First-principles data

Calculations on Rb2Cd2SnSb (P4mm) with r2SCAN meta-GGA yield a ΔH_f of -0.35 eV/atom.
With r2SCAN+rVV10, we obtain for KH2Cl3 (Pmmn) an atomic volume of 22.5 A^3/atom.
With r2SCAN meta-GGA, we obtain for CsLaO2 (P63/mmc) a Debye sound velocity of 2.46 km s⁻¹, a highest acoustic velocity v_max over all propagation directions of 5.03 km s⁻¹, a minimum acoustic velocity v_min over all propagation directions of 1.64 km s⁻¹, a characteristic acoustic impedance of the polycrystalline material of 25.8 MRayl and a minimum lattice thermal conductivity at room temperature (Cahill model) of 0.61 W m⁻¹ K⁻¹.
With r2SCAN meta-GGA, we obtain for Hg3Tl (Pm-3m) an α²F-weighted log-average phonon energy from r2SCAN of 2.9 meV, a clean-limit London penetration depth (r2SCAN) of 45 nm, a ξ_clean (r²SCAN) of 204 nm, a superconducting gap variation over the Fermi surface (r2SCAN) of 18 % and a λ⟨ω²⟩ (r2SCAN) of 20 meV².
With DFT (PBEsol), we obtain for KSrPd2H4 (P4/mmm) a logarithmic average phonon frequency ω_log of 51.0 meV and a λ_ep⟨(ħω)²⟩ of 2272 meV².
With r2SCAN meta-GGA, we obtain for Y2ZnN2S (R-3m) a density of 4.62 g/cm3 and a cohesive energy (E_coh) of 5.32 eV/atom.
With Boltzmann equation in PET-MAD, on a structure that the potential relaxed and DFT didn't, we obtain for ZnThN2 (R-3m) (temperature: 300) a κ_C/(κ_P + κ_C) at room temperature (phonon BTE, ML potential) of 1 %, a fractional four-phonon scattering rate Γ_4/Γ_tot of heat-carrying phonons at room temperature from the Boltzmann transport equation (BTE) using an ML interatomic potential of 8 % and a thermal-conductivity-weighted median phonon mean free path at room temperature from the BTE with a machine-learning interatomic potential of 80.3 nm.
With r2SCAN meta-GGA, we obtain for CsLiPbS2 (I-4m2) an atomic volume of 31.4 A^3/atom.